First-principles data

Crystal, System, Theory, Remark, Bader charge of Ru (ground state) [e], "Bader charge of Ru (with the core hole, counting its charge) [e]"
pristine Ru(0001), "surface Ru atom (bonded to 9 Ru, and to Cl and Sn of the adsorbate; level with the adsorbate-free surface's top heavy atom) beside reacted SnCl4 (split into Sn (on Ru) and 4 × Cl (on Ru)), areal coverage of 0.99 per square nanometer", r2SCAN on r2SCAN+rVV10 geometries, other products may be lower, 0.05, -0.22